{"compound": "OH adsorbed on Mo(321) precovered with 6.3 Br per nm²", "system": "1.11 nm² cell", "method": "r2SCAN+rVV10//rev-vdW-DF2", "remark": "the same calculation in rev-vdW-DF2 missed its lab check on clean surfaces", "formation energy w.r.t. H2O(g) + H2(g) [eV]": -1.50, "adsorption energy relative to that on the clean surface (positive = destabilized) [eV]": 0.49}
{"compound": "CCCHCCF2* on Al/Cu-terminated θ-CuAl2(101)", "method": "RPBE//rev-vdW-DF2", "remark": "the same calculation in rev-vdW-DF2 missed its lab check", "ΔE_form with CH4, HF and H2 gases as the energy reference [eV]": 10.27}
{"compound": "CH3O adsorbed on Rh(111) precovered with 1.9 (EtCp) per nm²", "system": "1.57 nm² cell", "method": "RPBE//rev-vdW-DF2", "remark": "the same calculation in rev-vdW-DF2 missed its lab check on clean surfaces", "ΔE_form with CH4, H2O and H2 gases as the energy reference [eV]": 2.04}
{"compound": "oxygen vacancy (V_O) close to the interface of gallium-terminated GaAs(001) with HfO2", "system": "3.5 Å into the amorphous HfO2 from interface 2, the lower cation-terminated (001) face of GaAs against HfO2, at a site bonded to 2 Hf, Fermi level at the VBM of GaAs, against O2 molecules", "method": "HSE06", "remark": "one site in one model; includes a wider rearrangement of the stack; the defect moves or rebonds away from this site; a lower structure may be missing; not checked against measurements", "E_f (q = +2) [eV]": 1.74}
{"compound": "TaF adsorbed on a silicon-terminated TaSi2(10-12) slab precovered with 3.9 chlorine atoms per nm²", "system": "periodic surface cell of 1.53 square nanometres", "method": "rev-vdW-DF2", "remark": "this method missed its lab check on clean surfaces", "E_f [reference phases: Ta(s), HF(g), H2(g)] [eV]": -1.52, "adsorption energy relative to that on the clean surface (positive = destabilized) [eV]": 0.10}
{"compound": "atomically adsorbed hydrogen on Cl-covered NiSi2(111) (Si-terminated, initial Cl coverage 7.8 per nm²)", "system": "periodic surface cell of 1.15 square nanometres", "method": "r2SCAN+rVV10//rev-vdW-DF2", "remark": "the same calculation in rev-vdW-DF2 missed its lab check on clean surfaces", "ΔE_form, H2(g) reference [eV]": 0.09, "adsorption energy relative to that on the clean surface (positive = destabilized) [eV]": 0.50}
{"compound": "O vacancy near the amorphous Y2O3/amorphous SiO2 interface", "system": "2.7 Å into the amorphous Y2O3 from interface 1, site bonded to 4 Y, E_F at the VBM of amorphous Y2O3, vs. O2 molecules", "method": "HISS", "remark": "one site in one model; a nearby site is lower; a lower state of another sort isn't counted; not checked against measurements", "E_f (q = +1) [eV]": 2.53}
{"compound": "O vacancy near the amorphous La2O3/amorphous HfO2 interface", "system": "4.5 Å into the amorphous La2O3 from interface 2, site bonded to 4 La, E_F at the VBM of amorphous La2O3, vs. O2 molecules", "method": "HSE06", "remark": "one site in one model; not converged with the cell's size; a lower structure may be missing; not checked against measurements", "E_f (q = +2) [eV]": -0.68}
{"compound": "interstitial H near the interface of Si3N4 on the polar faces of Al0.25Ga0.75N", "system": "0.1 Å into the amorphous Si3N4 from interface 2, the N face, (000-1), of Al0.25Ga0.75N against Si3N4, bonded to 1 N at charge +1, bonded to 1 Si at charge -1, Fermi level at the VBM of Al0.25Ga0.75N, against H2 molecules", "method": "r2SCAN", "remark": "one site in one model; not checked against measurements", "E_f (q = +1) [eV]": -2.95}
{"compound": "S substituting for O near the interface of amorphous SiO2 on single-layer MoS2", "system": "7.0 Å into the amorphous SiO2 from interface 2, at a site bonded to 2 Si, Fermi level at the VBM of monolayer MoS2, against orthorhombic S8 and O2 molecules", "method": "HISS", "remark": "one site in one model; not checked against measurements", "E_f (q = 0) [eV]": 3.57}
{"compound": "interstitial O defect in the near-interface region of a SiO2/4H-SiC(11-20) stack", "system": "1.1 Å into the 4H-SiC from interface 2, bonded to 2 Si at charge 0, bonded to 2 Si at charge -2, Fermi level at the VBM of 4H-SiC, against O2 molecules", "method": "HISS", "remark": "one site in one model; its rebonding leaves an atom further out short of a bond; its depth differs with its charge; not checked against measurements", "E_f (q = -1) [eV]": 2.31}
{"compound": "Al(N(CH3)2)F fragment adsorbed on the (110) surface of RuAl terminated by both aluminum and ruthenium", "method": "rev-vdW-DF2", "remark": "this method missed its lab check", "formation energy E_f with respect to solid aluminum and gaseous CH4, NH3, HF and H2 [eV]": -1.80}
{"compound": "HfF2(ads) on HfN(100) with Hf/N termination", "method": "RPBE//rev-vdW-DF2", "remark": "the same calculation in rev-vdW-DF2 missed its lab check", "E_f [reference phases: Hf(s), HF(g), H2(g)] [eV]": -3.43}
{"compound": "CH2CH2OH/Ir(111) with 3.1 acac nm⁻² preadsorbed", "system": "1.61 nm² cell, acac: acetylacetonate", "method": "r2SCAN+rVV10//rev-vdW-DF2", "remark": "the same calculation in rev-vdW-DF2 missed its lab check on clean surfaces; the layer rearranges into a lower form than its reference; the layer has a lower arrangement that the search missed; the search may have missed a lower arrangement of the layer", "ΔE_form with CH4, H2O and H2 gases as the energy reference [eV]": 1.87}
{"compound": "NH2NH on Ru(0001) with 1.9 preadsorbed MeCp ligands per nm²", "system": "periodic surface cell of 1.59 square nanometres", "method": "optB88-vdW//rev-vdW-DF2", "remark": "the same calculation in rev-vdW-DF2 missed its lab check on clean surfaces", "formation energy w.r.t. NH3(g) + H2(g) [eV]": 0.47}
{"compound": "Cp adsorbed on Al/Cu-terminated η2-CuAl(001) (axes b < c < a)", "method": "r2SCAN+rVV10//rev-vdW-DF2", "remark": "the same calculation in rev-vdW-DF2 missed its lab check", "formation energy w.r.t. CH4(g) + H2(g) [eV]": 5.51}
{"compound": "cyclic CCCHCHCHCH adsorbed on the Pt(111) surface", "method": "RPBE//rev-vdW-DF2", "remark": "the same calculation in rev-vdW-DF2 missed its lab check", "formation energy w.r.t. CH4(g) + H2(g) [eV]": 7.91}
{"compound": "SiH3SiHSiH3 on Cp-covered CoSi(100) (mixed Co/Si termination, initially 1.9 Cp ligands per nm²)", "system": "periodic surface cell of 1.56 square nanometres", "method": "RPBE//rev-vdW-DF2", "remark": "the same calculation in rev-vdW-DF2 missed its lab check on clean surfaces", "formation energy w.r.t. SiH4(g) + H2(g) [eV]": -1.56}
{"compound": "H interstitial near the interface between Al2O3 and In-terminated InP(001)", "system": "1.7 Å into the InP from interface 2, the lower cation-terminated (001) face of InP against Al2O3, bonded to 1 P at charge +1, bonded to 1 P at charge -1, Fermi level at the VBM of InP, against H2 molecules", "method": "r2SCAN", "remark": "one site in one model; not checked against measurements", "E_f (q = +1) [eV]": -0.33, "E_f (q = 0) [eV]": 0.87}
{"compound": "interstitial O near the interface of SiO2 on the polar faces of GaN", "system": "5.1 Å into the GaN from interface 2, the N face, (000-1), of GaN against SiO2, bonded to 4 Ga at charge +2, bonded to 3 Ga at charge -2, Fermi level at the VBM of GaN, against O2 molecules", "method": "HISS", "remark": "one site in one model; includes a wider rearrangement of the stack; the defect moves or rebonds away from this site; not checked against measurements", "E_f (q = +2) [eV]": -2.31, "E_f (q = +1) [eV]": -0.38}
{"compound": "an O vacancy holding one H in amorphous In-Mg oxide (In:Mg = 5:1)", "system": "mean over sites, Fermi level at the conduction band minimum, against ½O2 and ½H2", "method": "r2SCAN", "remark": "a learned potential made the glass; not checked against measurements; only 6 of 12 sites gave a value; some of its traps are shallow in r2SCAN, and may ionise in a larger cell", "E_f (q = -1) [eV]": 5.11}
{"compound": "atomic H adsorbed on Al/Ni-terminated NiAl(110) precovered with 2.4 acac per nm²", "system": "1.64 nm² cell, acac: acetylacetonate", "method": "RPBE//rev-vdW-DF2", "remark": "the same calculation in rev-vdW-DF2 missed its lab check on clean surfaces; the layer rearranges into a lower form than its reference", "ΔE_form, H2(g) reference [eV]": -0.24}
{"compound": "cyclo[C(CH2CH3)(SiCl2)CHCHCHCH] adsorbed on Ni/Si-terminated NiSi(010) (axes b < a < c)", "method": "RPBE//rev-vdW-DF2", "remark": "the same calculation in rev-vdW-DF2 missed its lab check; may include a sideways shift of the top layer, which this method favours", "ΔE_form (ref. CH4(g), SiH4(g), HCl(g), H2(g)) [eV]": 5.83}
{"compound": "oxygen vacancy near the interface of silicon (111) with SiO2", "system": "3.3 Å into a-SiO2 from interface 1, 2 Si neighbors, E_F = E_VBM(Si), O2 molecule reference", "method": "HSE06", "remark": "one site in one model; not checked against measurements", "E_f (q = 0) [eV]": 4.90}